Calculated properties

| Compound | Space group | Functional | Result |
|---|---|---|---|
| AgGaP₂S₅Se | P1 | HSE06+D3 | computed energy band gap 2.07 eV |
| DyCd₂ intermetallic | P6/mmm | r2SCAN | heat of formation -0.37 eV/atom |